{"compound": "CdHgK₂Sb₂", "space_group": "P-6m2", "method": "r2SCAN+rVV10", "magnetic moment [μ_B/atom]": 0.00}
{"compound": "SnTi₂Al₂Si₂O₁₃", "space_group": "P312", "method": "DFT (r2SCAN)", "magnetic moment [μ_B/atom]": 0.00}
{"compound": "GeMoO₄", "space_group": "Cmmm", "method": "r2SCAN+U", "magnetic moment [μ_B/atom]": 0.00}
{"compound": "MgScB₄", "space_group": "Pmma", "method": "DFT (r2SCAN)", "magnetic moment [μ_B/atom]": 0.00}
{"compound": "AcNaO₂", "space_group": "P2₁/c", "method": "r2SCAN+rVV10", "magnetic moment [μ_B/atom]": 0.00}
{"compound": "magnesium cyanamide (MgCN₂)", "space_group": "R-3m", "method": "r2SCAN+rVV10", "magnetic moment [μ_B/atom]": 0.00}
{"compound": "TaTiO₄", "space_group": "P2₁/c", "method": "r2SCAN+U", "magnetic moment [μ_B/atom]": 0.00}
{"compound": "CoNi3H6", "space_group": "P1", "method": "DFT (r2SCAN)", "magnetic moment [μ_B/atom]": 0.00}
{"compound": "MnLa₂BaO₅", "space_group": "I4/mcm", "method": "r2SCAN+U", "magnetic moment [μ_B/atom]": 0.00}
{"compound": "ZnAg₂SiO₄", "space_group": "I-4", "method": "DFT (r2SCAN)", "magnetic moment [μ_B/atom]": 0.00}
{"compound": "LuLi₃At₆", "space_group": "C2/m", "method": "r2SCAN+rVV10", "magnetic moment [μ_B/atom]": 0.00}
{"compound": "Rh₇Os₈Li₆", "space_group": "P-3m1", "method": "DFT (PBEsol)", "magnetic moment [μ_B/atom]": 0.00}